DFT results

MgZnGeSe4 (#82), temperature: 300, carriers: holes, doping: 19 by AMSET in r2SCAN with spin-orbit coupling -> Seebeck coefficient with 10¹⁹ holes per cm³ at 300 K by AMSET 371 μV/K
LuAgSe2 (#164), temperature: 300, carriers: holes, doping: 19 by AMSET in r2SCAN with spin-orbit coupling -> Seebeck coefficient with 10¹⁹ holes per cm³ at 300 K by AMSET 169 μV/K
RbLiS (#129) by AMSET in r2SCAN with spin-orbit coupling -> Seebeck coefficient with 10¹⁹ holes per cm³ at 300 K by AMSET 382 μV/K
AgHoTe2 (#113) by AMSET in r2SCAN with spin-orbit coupling -> Seebeck coefficient with 10¹⁹ holes per cm³ at 300 K by AMSET 253 μV/K
LiCoS2 (P-3m1), temperature: 300, bands: hse06, carriers: holes, doping: 19 by AMSET without the carriers' screening of phonons (r2SCAN's bands fitted to HSE06's, with spin-orbit coupling) -> Seebeck coefficient with 10¹⁹ holes per cm³ at 300 K by AMSET 413 μV/K